- CdZnSe$_2$ (P3m1): PBE+D3 C$_{33}$ 102.7 GPa, C$_{44}$ 15.47 GPa